DFT results

Compound, Case, Theory, Remark, "log10 of the equilibrium fractional coverage by the intact molecule at 250 °C, ignoring reactions"
a-Si3N4 with an areal density of 4.3 per nm² for NH2 and 4.3 per nm² for NH, "H2 adsorbed on a full inhibitor layer of CF3COOH (bound by CF3COOH + NH2* → C2O2F3* + NH3; 3.4 per nm²), lateral cell area 1.16 nm², under 10 Pa of gas", transition-state theory on ωB97M-V//r2SCAN+rVV10, r2SCAN+rVV10 missed its lab check on layers' densities and losses; one patch of a glass that a learned potential made; the slab has a lower form, -7.1
bare Cu(111), "RuO4 adsorbed on a full inhibitor layer of benzenethiol (bound by PhSH → C6H5S* + ½ H2; 5.4 per nm²), less one molecule per cell,, 1.48 nm² cell, gas at 10 Pa", transition-state theory on r2SCAN+rVV10, "not checked against measurements; it binds more strongly between the inhibitors; the adsorbed precursor is ionized, so this holds only at about one per cell; with estimated vibrations", -3.6